First-principles data

We ran DFT (LDA) on the (110) surface of Ti2FePtSb2 (I-42d, No. 122) (thickness t = 4.3 Å) (remark: doubtful: it includes the strain energy of another functional's geometry) and found that its surface energy γ is 1.85 J/m2. We ran DFT-HSE06 on the (100) surface of TaNb3C2 (Pmn2_1, No. 31) (thickness t = 4.6 Å) (remark: doubtful: it includes the strain energy of another functional's geometry) and found that its surface energy γ is 3.32 J/m2.